DFT results

GaAl4N5 (I4/m), +1.5% uniaxial strain along [001], other dimensions held; GGA-PBEsol; calculated minimum direct energy gap: 3.559 eV
SnNaKF6 (P312); r2SCAN+SOC; calculated minimum direct energy gap: 6.584 eV
BeZnSeTe (R3m), +4.5% uniaxial strain along [1-100], other dimensions held; HSE06; calculated minimum direct energy gap: 2.107 eV
ZnHfN2 (P3m1), +4.5% uniaxial strain along [0001]; optB88-vdW; calculated minimum direct energy gap: 2.168 eV
beta-TeO3, uniaxially strained by +1% along [0001]; GGA-PBEsol; calculated minimum direct energy gap: 1.337 eV
AlGa2NAs2 (I-4m2), at 2.5 gigapascals; GGA-PBEsol (remark: doubtful: the gap is so narrow that the bands may be crossed or inverted); calculated minimum direct energy gap: 0.050 eV
ordered Cd0.5Zn0.5Te (Pmn2_1); HSE06; calculated minimum direct energy gap: 1.764 eV
Zn2Cd2CaTe5 (R3m), uniaxially strained by -1.5% along [0001]; RS-DDH; calculated minimum direct energy gap: 1.642 eV
ordered BeSn0.5Si0.5As2 (I-4); GW (G₀W₀@r2SCAN); calculated minimum direct energy gap: 1.623 eV
ZnAu2SiTe4 (I-42m); r2SCANh; calculated minimum direct energy gap: 0.327 eV
RbKNa2Se2 (P4mm); DD-r2SCANH; calculated minimum direct energy gap: 4.147 eV
perovskite InBiO3 (Pna2_1), -1.2% biaxial strain parallel to (001); LDA; calculated minimum direct energy gap: 3.000 eV
ordered Mg0.25Zn0.25Cd0.5Te (Cm), -1.5% biaxial strain parallel to (010); evGW0@PBEsol; calculated minimum direct energy gap: 1.889 eV
YCuSnS3 (P21/m); HSEsol; calculated minimum direct energy gap: 2.244 eV
AlGa2BP4 (P3m1); OFR2; calculated minimum direct energy gap: 0.729 eV
SnSr2I6 (C2/m), +3% biaxial strain parallel to (001); rVV10; calculated minimum direct energy gap: 2.322 eV